DFT results

Within PET-OMat-S (machine-learned potential), Hf₂ZrTi₃In₂ (space group Fmmm, orthorhombic) is found to have a shear modulus (Hill average) of 42.46 GPa, a Young's modulus (Hill average) of 110.5 GPa, a highest zone-centre vibration of the computed cell of 219.2 cm⁻¹, an energy of mixing from HfTi2In and HfZr2In in the P4/mmm structure of 17.11 meV/atom, a Poisson's ratio (Hill average) of 0.302 and a longitudinal speed of sound in a polycrystal of 4.197 km/s.

YPt2GaSi (space group P4/nmm) was studied in PET-OMAD-S (machine-learned potential), where its shear modulus (Hill average) equals 28.24 GPa, its Young's modulus (Hill average) equals 79.36 GPa, its elastic constant C11 equals 167.0 GPa, its elastic constant C12 equals 105.1 GPa, its elastic constant C13 equals 137.4 GPa and its elastic constant C33 equals 185.6 GPa.

TaV₂Ir₃Rh₃Co₃ (space group P1̄, triclinic) was studied in SevenNet-l3i5 (machine-learned potential), where its shear modulus (Hill average) equals 100.6 GPa, its Young's modulus (Hill average) equals 266.0 GPa, its highest zone-centre vibration of the computed cell equals 247.4 cm⁻¹, its energy of mixing from VIrRhCo and TaIrRhCo in the Pmmm structure equals 5.271 meV/atom, its Poisson's ratio (Hill average) equals 0.322 and its longitudinal speed of sound in a polycrystal equals 5.279 km/s.

Within PET-OMAD-S (machine-learned potential), CsSrSb (space group P4/nmm) is found to have a shear modulus (Hill average) of 6.65 GPa, a Young's modulus (Hill average) of 17.51 GPa, an elastic constant C11 of 29.91 GPa, an elastic constant C12 of 4.72 GPa, an elastic constant C13 of 11.90 GPa and an elastic constant C33 of 26.32 GPa.